Calculated properties

We ran r²SCAN on Ti9ZnBi2 in P4/mmm and found that its maximum sphere-projected spin moment is 0.88 μB. When FeNpO₄ in P2₁/c is calculated with r2SCAN+U, the maximum sphere-projected spin moment is 3.46 μB, the splitting between spin-up and spin-down bands averaged over the top 1 eV of filled states is 0.029 eV, the average spin splitting within 1 eV above the conduction band minimum is 0.025 eV and the stabilization energy of the best altermagnetic state over the best competing magnetic state is 8.9 meV per magnetic atom. We ran r²SCAN on Y2FeIn3 in P63/mmc and found that its maximum sphere-projected spin moment is 3.05 μB and its stabilization energy of the best altermagnetic state over the best competing magnetic state is -42 meV per magnetic atom. We ran r²SCAN on TlCr₄VS₈ in Cm and found that its maximum sphere-projected spin moment is 2.74 μB.